First-principles data

| formula | symmetry | method | energy of mixing from Cs5CuBi2 and K5CuBi2 in the R-3m structure [meV/atom] |
|---|---|---|---|
| Cs4KCuBi2 | R-3m | GGA-PBEsol | 28.16 |